formula & symmetry & system & functional & remark & density of states within about 0.2 eV of the Fermi energy [states/eV per atom] \\
\hline
TiV$_2$NiSi$_2$ & R$\bar{3}$m, No. 166 & -4.5% (0001) biaxial strain & DFT (PBEsol) & doubtful: the average over energy may be far from the value at the Fermi level itself, and can even change the other way & 1.007 \\